First-principles data

- CaSn2S5 (Pmmn): hybrid DFT (HSE06) electronic permittivity 4.90, refractive index 2.21, birefringence 0.090, reflectance below the gap 0.143, electronic polarisability 28.9 Å³ per formula unit
- C22H22MnN8O6S2 (P-1): r²SCAN+rVV10 and HSE06 electronic permittivity 2.63, refractive index 1.62, birefringence 0.122, reflectance below the gap 0.056, electronic polarisability 53.1 Å³ per formula unit, highest polar longitudinal frequency 3351 cm-1
- KBePO4 (Pna2_1): DFT (r2SCAN) electronic permittivity 2.40, ionic permittivity 4.11, refractive index 1.55, birefringence 0.006, reflectance below the gap 0.046, electronic polarisability 6.64 Å³ per formula unit
- Na2PdF4 (P21/c): hybrid DFT (HSE06) electronic permittivity 2.21, refractive index 1.49, birefringence 0.080, reflectance below the gap 0.038, electronic polarisability 6.45 Å³ per formula unit
- RuSbS (P21/c): hybrid DFT (HSE06) electronic permittivity 16.0, refractive index 4.00, birefringence 0.153, reflectance below the gap 0.360, electronic polarisability 11.0 Å³ per formula unit
- Rb3V5O14 (P31m): hybrid DFT (HSE06) electronic permittivity 3.69, refractive index 1.92, birefringence 0.403, reflectance below the gap 0.100, electronic polarisability 39.4 Å³ per formula unit
- trigonal BiPO4: hybrid DFT (HSE06) electronic permittivity 3.29, refractive index 1.81, birefringence 0.088, reflectance below the gap 0.084, electronic polarisability 9.48 Å³ per formula unit
- B1 CaPo: r²SCAN and r²SCAN+rVV10 electronic permittivity 6.84, ionic permittivity 5.41, refractive index 2.62, birefringence 0.000, reflectance below the gap 0.200, electronic polarisability 10.8 Å³ per formula unit
- SrZn2As2 (P-3m1): hybrid DFT (HSE06) electronic permittivity 10.1, refractive index 3.18, birefringence 0.120, reflectance below the gap 0.272, electronic polarisability 20.1 Å³ per formula unit
- CsBrF6 (R-3): DFT (r2SCAN) electronic permittivity 2.37, ionic permittivity 4.04, refractive index 1.54, birefringence 0.019, reflectance below the gap 0.045, electronic polarisability 10.8 Å³ per formula unit
- LiFeMoO4Cl (P2_1/m): hybrid DFT (HSE06) electronic permittivity 3.37, refractive index 1.84, birefringence 0.089, reflectance below the gap 0.087, electronic polarisability 13.0 Å³ per formula unit
- CrTaO4 (I4_1md): hybrid DFT (HSE06) electronic permittivity 4.94, refractive index 2.22, birefringence 0.112, reflectance below the gap 0.144, electronic polarisability 8.86 Å³ per formula unit
- Sr2BiInS5 (Cmc2_1): r²SCAN and r²SCAN+rVV10 electronic permittivity 6.50, ionic permittivity 17.7, refractive index 2.55, birefringence 0.193, reflectance below the gap 0.191, electronic polarisability 34.7 Å³ per formula unit
- Pb2OClF (Cmme): DFT (r2SCAN) electronic permittivity 4.41, ionic permittivity 19.6, refractive index 2.10, birefringence 0.084, reflectance below the gap 0.126, electronic polarisability 13.4 Å³ per formula unit
- CsTmSiS4 (P212121): hybrid DFT (HSE06) electronic permittivity 4.21, refractive index 2.05, birefringence 0.188, reflectance below the gap 0.119, electronic polarisability 22.4 Å³ per formula unit
- (O2)BiF6 (P-1): hybrid DFT (HSE06) electronic permittivity 2.72, refractive index 1.65, birefringence 0.301, reflectance below the gap 0.060, electronic polarisability 10.5 Å³ per formula unit
- CaP2 (P2_1/c): DFT (r2SCAN) electronic permittivity 9.07, ionic permittivity 7.51, refractive index 3.01, birefringence 0.448, reflectance below the gap 0.251, electronic polarisability 11.5 Å³ per formula unit
- Sr2MgWO6 (Fm-3m): DFT (r2SCAN) (remark: has imaginary modes) electronic permittivity 4.06, refractive index 2.01, birefringence 0.000, reflectance below the gap 0.113, electronic polarisability 14.9 Å³ per formula unit, highest polar longitudinal frequency 785 cm-1
- Ca3Ga2Ge4O14 (C2): DFT (r2SCAN) electronic permittivity 3.32, refractive index 1.82, birefringence 0.029, reflectance below the gap 0.085, electronic polarisability 29.3 Å³ per formula unit, highest polar longitudinal frequency 854 cm-1; vs measured: Ca3Ga2Ge4O14 (P321): refractive index 1.7996 (at 589 nm, middle principal value)
- Cs2PdF6 (Fm-3m): hybrid DFT (HSE06) electronic permittivity 2.24, refractive index 1.50, birefringence 0.000, reflectance below the gap 0.039, electronic polarisability 12.8 Å³ per formula unit
- La2HfO5 (Pnma): DFT (r2SCAN) electronic permittivity 3.93, ionic permittivity 11.0, refractive index 1.98, birefringence 0.029, reflectance below the gap 0.108, electronic polarisability 15.5 Å³ per formula unit
- MgCoSiO4 olivine: r²SCAN+U and HSE06 electronic permittivity 3.07, ionic permittivity 4.52, refractive index 1.75, birefringence 0.016, reflectance below the gap 0.075, electronic polarisability 7.14 Å³ per formula unit
- RbSr(CO3)F (P-6m2): DFT (r2SCAN) electronic permittivity 2.31, ionic permittivity 4.58, refractive index 1.52, birefringence 0.104, reflectance below the gap 0.043, electronic polarisability 8.44 Å³ per formula unit
- C2H6SeSCl2 (P2_1): hybrid DFT (HSE06) electronic permittivity 3.38, refractive index 1.84, birefringence 0.281, reflectance below the gap 0.087, electronic polarisability 17.5 Å³ per formula unit
- MgAl2O4 (Cmcm): hybrid DFT (HSE06) electronic permittivity 3.08, refractive index 1.75, birefringence 0.025, reflectance below the gap 0.075, electronic polarisability 5.82 Å³ per formula unit; vs measured: MgAl2O4 (Fd-3m): electronic permittivity 2.95 (square of refractive index, labelled sodium D line); MgAl2O4 (spinel, Fd-3m): refractive index 1.72 (visible light)
- CaHfO3 (Cmcm): DFT (r2SCAN) (remark: has imaginary modes) electronic permittivity 4.08, refractive index 2.02, birefringence 0.018, reflectance below the gap 0.114, electronic polarisability 7.78 Å³ per formula unit, highest polar longitudinal frequency 747 cm-1
- In2AlSb3 (I-4m2): hybrid DFT (HSE06) electronic permittivity 12.1, refractive index 3.48, birefringence 0.009, reflectance below the gap 0.306, electronic polarisability 36.9 Å³ per formula unit
- CaIrSiO6 (P-31c): r²SCAN and HSE06 electronic permittivity 5.33, ionic permittivity 8.35, refractive index 2.31, birefringence 0.590, reflectance below the gap 0.156, electronic polarisability 14.9 Å³ per formula unit
- LaAlTeO6 (P-31c): DFT (r2SCAN) electronic permittivity 3.53, ionic permittivity 10.1, refractive index 1.88, birefringence 0.018, reflectance below the gap 0.093, electronic polarisability 12.7 Å³ per formula unit
- BaSeS3 (Pnma): r²SCAN and r²SCAN+rVV10 electronic permittivity 5.90, ionic permittivity 5.06, refractive index 2.43, birefringence 0.261, reflectance below the gap 0.174, electronic polarisability 19.5 Å³ per formula unit
- Ba3Ta2O8 (R-3m): hybrid DFT (HSE06) electronic permittivity 3.32, refractive index 1.82, birefringence 0.033, reflectance below the gap 0.085, electronic polarisability 23.7 Å³ per formula unit
- DySCl (P21/c): hybrid DFT (HSE06) electronic permittivity 4.45, refractive index 2.11, birefringence 0.173, reflectance below the gap 0.127, electronic polarisability 9.40 Å³ per formula unit